[r²SCAN] ThPaN3 (space group Pnma): volume = 16 Å³/atom
[r²SCAN] BaLa8Co4 (space group I4/m): unscreened plasma energy of free electrons = 1.99 eV, least unscreened plasma energy over polarisations = 1.67 eV, lowest plasmon = 9.12 eV, plasmonic quality −ε1/ε2 at 633 nm = 0.24, sunlight absorbed by an opaque piece = 39 %, daylight through a 10 nm film = 24 %
[r²SCAN] Ti4Ir5In (space group P4/mmm): states at the Fermi level per eV per atom of its element (Ti 3d) = 1.26, states at the Fermi level per eV per atom of its element (Ir 5d) = 0.75, states at the Fermi level per eV per atom of its element (In 5s) = 0.14, states at the Fermi level per eV per atom of its element (In 5p) = 0.23
[r²SCAN] LaSc2Ag2 (space group P4/mbm): mean Bader basin volume (La) = 26.5 Å³, mean Bader basin volume (Sc) = 13.3 Å³, mean Bader basin volume (Ag) = 30.3 Å³
[r²SCAN] NbNi2B4 (space group Immm): mean Bader charge (Nb) = 1.52 e, mean Bader charge (Ni) = 0.24 e, mean Bader charge (B) = -0.50 e
[r²SCAN] La2MgAu4Sn3 (space group P-4m2): states at the Fermi level = 0.34 per eV per atom
[r²SCAN+rVV10] Fr3TlAs (space group Cmcm): reflectance (450 nm) = 32 %, reflectance (550 nm) = 26 %, reflectance (633 nm) = 28 %, reflectance (650 nm) = 29 %
[r²SCAN] TiRuIr2 (space group P4/mmm): mean Bader basin volume (Ti) = 8.4 Å³, mean Bader basin volume (Ru) = 14.5 Å³, mean Bader basin volume (Ir) = 16.9 Å³
[r²SCAN+rVV10] BaAl2S4 (space group P4/nbm): mean electron effective mass = 0.70 m_e
[r²SCAN+rVV10] Li2Ca2BiSb (space group P-6m2): energy above hull = 30 meV/atom, cohesive energy = 3.18 eV/atom, density = 4.69 g/cm³, formation energy with spin-orbit coupling = -0.997 eV/atom
[r²SCAN] V2CuAu (space group P4mm): net magnetic moment = 0.0 μB/atom
[r²SCAN+U] BaSr3Co4O12 (space group P1): electron mass (at 6° from a) = 8.9 m_e, electron mass (at 10° from [011]) = 48 m_e